TM gives Co9ZnGa2 in P4/mmm (-4.5% (001) biaxial strain) a largest local magnetic moment (spin contribution) of 1.667 μ_B.